Simulation summary

Within PBE0-D3(BJ)//ωB97X-D3(BJ), dissociative electron attachment to gas-phase AsO2H yielding AsO2⁻ + H (remark: not checked against measurements) is found to have an E_th (thermochemical, 0 K) of -1.04 eV.
A S vacancy in sphalerite (ZnS) (lowest-energy configuration for each charge state) was studied in r2SCAN (remark: not checked against measurements), where its triply degenerate eigenvalue of the elastic dipole tensor (q = +2, E_F = E_v, > 0 for dilatation of the crystal) equals 10.5 eV.
A surface Ga atom (bonded to 3 O, and to C of the adsorbate; 1.1 Å below the adsorbate-free surface's top heavy atom) beside intact adsorbed C2H4 on amorphous InGaZnO4 surface at a coverage of 6.9 OH per nm² (coverage 0.86 × 10¹⁴ cm⁻²) was studied in r2SCAN+rVV10 (remark: one small patch, and a learned potential made the glass; the surface is metastable, as it has a lower form; a bond of the surface opens), where its minimum Ga–O bond length equals 1.83 Å, its maximum Ga–O bond length equals 1.93 Å and its d(Ga–C_ads) equals 1.97 Å.
Within ωB97M(2)//PBE0-D3(BJ), the gas-phase reaction SiMe3(OiPr) → SiMe3 + OiPr (remark: not checked against measurements) is found to have a bond dissociation energy at 298 K (as an enthalpy) of 502.5 kJ/mol.
Within transition-state theory on HSE06-D3(BJ)//r2SCAN+rVV10 with a CCSD(T) cluster correction, the reaction O-H* + Si2H6 → O-SiH2(SiH3)* + H2 (first ligand exchange) on a-SiO2 at a surface coverage of 4.1 OH/nm² (in-plane supercell area of 1.45 nm²) (remark: r2SCAN+rVV10 missed its lab check on barriers; one patch of a glass that a learned potential made) is found to have a log10 surface reaction rate constant (s⁻¹, from the adsorbed state, 300 °C) of -4.7 and a log10 surface reaction rate constant (s⁻¹, from the adsorbed state, 400 °C) of -2.4.
Within harmonic transition-state theory on optB88-vdW//rev-vdW-DF2, the dissociation of adsorbed CHCHCHCCH into adsorbed CHCHCCH and CH on Si-terminated hexagonal MoSi2(10-11) (remark: the same calculation in rev-vdW-DF2 missed its lab check on barriers) is found to have a log10 of the rate constant of the forward reaction in s⁻¹ at 200 °C of -0.3, a log10 of the rate constant of the forward reaction in s⁻¹ at 300 °C of 2.1, a log10 of the rate constant of the forward reaction in s⁻¹ at 400 °C of 3.7 and a 300 °C reverse rate constant per site at unit coverages, log10(k/s⁻¹) of 0.3.
The reaction HfCp2Me2 → Hf(C5H5)2Me* + Me* (HfCp2Me2 = bis(cyclopentadienyl)dimethylhafnium) at a full inhibitor layer of pyridine (bound by pyridine → C5H4N* + ½ H2; 4.7 per nm²), less one molecule per cell, on clean W(110) surface (A = 1.48 nm² per cell) was studied in r2SCAN+rVV10 (remark: not checked against measurements; a product has no bond to the surface, and might desorb), where its ΔE_rxn (separated reactants → adsorbed products) equals 0.06 eV.
The reaction H(g) → H(surface) on initially bare Al(100), after adsorbing 0.8 H per nm² (1.27 nm² cell) was studied in rev-vdW-DF2//r2SCAN+rVV10 (remark: r2SCAN+rVV10 missed its lab check), where its integral reaction energy at this coverage, averaged from zero coverage equals -2.35 eV.